Computed values

Calculations on AlIn5P6 (Pm) with PET-MAD-S 1.6+D3(BJ) (machine-learned potential) (remark: without LO-TO splitting) yield a highest zone-center phonon of 417 cm-1.

With CHGNet 0.3.0 (machine-learned potential), we obtain for B2 RuAl (Pm-3m) (+3% biaxial strain in the (001) plane, other dimensions held) (remark: without LO-TO splitting) a highest zone-center phonon of 128 cm-1.